DFT results

According to r²SCAN, an O vacancy near the interface of orthorhombic HfO2(100) on amorphous Al2O3 (1.0 Å into the amorphous Al2O3 from interface 2, at a site bonded to 2 Al + 1 Hf) (remark: one site in one model; the same calculation in HSE06 missed its lab check) has a Fermi energy, from the orthorhombic HfO2 VBM, at which charge states +1 and 0 are equally stable of 3.07 eV.
At the r²SCAN level, an O vacancy with added 2 H near the interface of orthorhombic HfO2(100) on amorphous SiO2 (0.3 Å into the orthorhombic HfO2 from interface 1) (remark: one site in one model; the same calculation in HSE06 missed its lab check) shows a Fermi energy, from the orthorhombic HfO2 VBM, at which charge states +2 and 0 are equally stable of 2.97 eV.